Computed values

Calculations on heavily doped AlSb (F-43m) with 3.12% substitution of Al by Cd ([Cd] = 5.4×10²⁰ cm⁻³) (neutral dopants in a periodic supercell, lattice constants fixed at the undoped r2SCAN+rVV10 values, without SOC) with LAK on r2SCAN geometries (remark: not checked against measurements) yield a zone-folding-corrected Fermi velocity ratio v_F(doped)/v_F(undoped band) of 0.97, a fraction of spectral weight remaining in the unfolded band at the Fermi surface (FS) of 79 %, a Cd character of the band at the Fermi surface of 3.8 % and a wavefunction weight of the undoped band on the replaced atom at k_F of 0.5 %.